{"compound": "orthorhombic Ti2O", "space_group": "No. 60", "method": "r2SCAN", "total magnetic moment per atom [μB per atom]": 0.00}
{"compound": "rhombohedral Ti7B10C2", "space_group": "No. 166", "method": "r2SCAN", "total magnetic moment per atom [μB per atom]": 0.00}
{"compound": "tetragonal ordered Mg0.5Zn0.5S", "space_group": "No. 122", "method": "r²SCAN+rVV10", "total magnetic moment per atom [μB per atom]": 0.00}
{"compound": "Cs2Tl3Mg2F9", "space_group": "I4/mmm", "method": "r²SCAN+rVV10", "total magnetic moment per atom [μB per atom]": 0.00}
{"compound": "tetragonal SrVH2O", "space_group": "No. 140", "method": "r2SCAN", "total magnetic moment per atom [μB per atom]": 0.00}
{"compound": "K3Ca2MnBi3", "space_group": "P4/nmm", "method": "r2SCAN", "total magnetic moment per atom [μB per atom]": 0.00}
{"compound": "orthorhombic Ba3ClF5", "space_group": "No. 38", "method": "PBE", "total magnetic moment per atom [μB per atom]": 0.00}
{"compound": "monoclinic Be2BPO6", "space_group": "No. 4", "method": "r2SCAN", "total magnetic moment per atom [μB per atom]": 0.00}
{"compound": "CuBe2AlS4", "space_group": "I-4", "method": "PBE", "total magnetic moment per atom [μB per atom]": 0.00}
{"compound": "trigonal BiOF", "space_group": "No. 157", "method": "r²SCAN+D4", "total magnetic moment per atom [μB per atom]": 0.00}
{"compound": "perovskite CsCdF3", "method": "r²SCAN+rVV10", "total magnetic moment per atom [μB per atom]": 0.00}
{"compound": "trigonal NaLiSiF6", "space_group": "No. 163", "method": "r2SCAN", "total magnetic moment per atom [μB per atom]": 0.00}